When wurtzite ZnO with Na on 8.33% of the cation sites and B on 8.33% of the cation sites (stress-free, one quasi-random Zn40Na4B4O48 cell) is calculated with HSE06 (remark: not checked against measurements), the electromechanical coupling kt² is 9.6 %.
We ran PBEsol on wurtzite ZnO with Cd on 8.33% of the cation sites ((0001) film at -3% biaxial strain, one quasi-random Zn44Cd4O48 cell) (remark: not checked against measurements; the gap is narrow, which makes responses unsure) and found that its electromechanical coupling kt² is 3.5 %.
We ran r2SCAN on GaN (wurtzite), Ca content 4.17% and Ge content 4.17% of cation sites (fully relaxed Ga44Ca2Ge2N48 supercell, one special quasi-random structure) (remark: not checked against measurements) and found that its electromechanical coupling kt² is 1.6 %.
When ZnO (wurtzite), Li content 8.33% and Y content 8.33% of cation sites (fully relaxed Zn40Li4Y4O48 supercell, one special quasi-random structure) is calculated with r2SCAN (remark: not checked against measurements), the electromechanical coupling kt² is 12.9 %.